Computed values

RPBE on r²SCAN+rVV10 geometries predicts that a ferroelectric Pca2_1 Hf0.5Zr0.5O2(001) film sandwiched between Ta-terminated TaN(111) electrodes under short-circuit conditions (8 cation planes thick, ordered alloy, rock-salt TaN strained to fit the film, abrupt single-domain model, polarization counted from cubic fluorite, polarized from bottom to top, with one O vacancy in the outermost layer at the bottom interface, one per 79 Å², neutral cell) (remark: not checked against measurements; an electrode reconstructed; includes a change in the film far from the defect; includes the electrode's rearranging) has an uncorrected E_form per vacancy with μ set by O2 at 0 K of 4.15 eV.
LDA on r²SCAN+rVV10 geometries predicts that a shorted Hf0.5Zr0.5O2-based FeCAP (Pca21 phase, (001) orientation) with MoSi2(001) electrodes terminated by silicon (8 cation planes thick, ordered alloy, tetragonal MoSi2 strained to fit the film, abrupt single-domain model, polarization counted from cubic fluorite, polarized from bottom to top, with one O vacancy in the outermost layer at the top interface, one per 53 Å², neutral cell) (remark: not checked against measurements) has an uncorrected E_form per vacancy with μ set by O2 at 0 K of 4.71 eV.
PBEsol with a finer k-mesh on r²SCAN+rVV10 geometries gives a polar Pca2_1 Hf0.5Zr0.5O2(001) slab between the (110) faces of two molybdenum electrodes shorted together (8 cation planes thick, ordered alloy, bcc Mo strained to fit the film, abrupt single-domain model, polarization counted from cubic fluorite, polarized from bottom to top, with one O vacancy between cation planes 3 and 4 from the bottom, on a site that is fourfold in the bulk, one per 79 Å², neutral cell) (remark: not checked against measurements) an uncorrected E_form per vacancy with μ set by O2 at 0 K of 6.06 eV.
spin-polarized r²SCAN+rVV10 on geometries relaxed without spin gives a shorted capacitor of polar (Pca21) Hf0.5Zr0.5O2 (001) between Ti-ended TiN(111) electrodes (8 cation planes thick, ordered alloy, rock-salt TiN strained to fit the film, abrupt single-domain model, polarization counted from cubic fluorite, polarized from bottom to top, with one O vacancy in the outermost layer at the top interface, one per 79 Å², neutral cell) (remark: not checked against measurements; the film became distorted at an interface) an uncorrected E_form per vacancy with μ set by O2 at 0 K of 5.55 eV.
PBEsol with a finer k-mesh on r²SCAN+rVV10 geometries gives a shorted Hf0.5Zr0.5O2-based FeCAP (Pca21 phase, (001) orientation) with CoSi2(001) electrodes terminated by cobalt (8 cation planes thick, ordered alloy, fluorite-type CoSi2 strained to fit the film, abrupt single-domain model, polarization counted from cubic fluorite, polarized from bottom to top, with one O vacancy in the outermost layer at the bottom interface, one per 53 Å², neutral cell) (remark: not checked against measurements; the electrode is strained by up to 5.1%) an uncorrected E_form per vacancy with μ set by O2 at 0 K of 4.01 eV.
spin-polarized r²SCAN+rVV10 on geometries relaxed without spin predicts that a shorted capacitor of polar (Pca21) Hf0.5Zr0.5O2 (001) between O-ended IrO2(100) electrodes (8 cation planes thick, ordered alloy, rutile IrO2 strained to fit the film, abrupt single-domain model, polarization counted from cubic fluorite, polarized from bottom to top, with one O vacancy in the outermost layer at the bottom interface, one per 79 Å², neutral cell) (remark: not checked against measurements; includes a change in the film far from the defect; the film became distorted at an interface) has an uncorrected E_form per vacancy with μ set by O2 at 0 K of 2.31 eV.
RPBE on r²SCAN+rVV10 geometries predicts that a shorted capacitor of polar (Pca21) Hf0.5Zr0.5O2 (111) between Rh(111) electrodes (6 cation planes thick, ordered alloy, fcc Rh strained to fit the film, abrupt single-domain model, polarization counted from cubic fluorite, polarized from bottom to top, with one O vacancy just under cation plane 3 from the bottom (by its place in the cubic fluorite), on a site that is fourfold in the bulk, one per 45 Å², neutral cell) (remark: not checked against measurements) has an uncorrected E_form per vacancy with μ set by O2 at 0 K of 5.39 eV.
LDA on r²SCAN+rVV10 geometries gives a polar Pca2_1 HfO2(111) slab between the (0001) faces of two ruthenium electrodes shorted together (6 cation planes thick, hcp Ru strained to fit the film, abrupt single-domain model, polarization counted from cubic fluorite, polarized from bottom to top, with one O vacancy in the outermost layer at the top interface, one per 45 Å², neutral cell) (remark: not checked against measurements) an uncorrected E_form per vacancy with μ set by O2 at 0 K of 4.27 eV.